First-principles data

compound; space group; system; functional; V/N [A^3/atom]
1T-HfSe2; P-3m1; -1% uniaxial strain along [11-20]; PBE+D3(BJ); 24.0
Cu6TaVSe8; P-4m2; +1% biaxial strain in the (001) plane; PBEsol; 21.8